Computed values

DFT-r2SCAN predicts that tetragonal BaLaNiO$_4$ (space group #107) has an average volume per atom of 13.7 Å³/atom.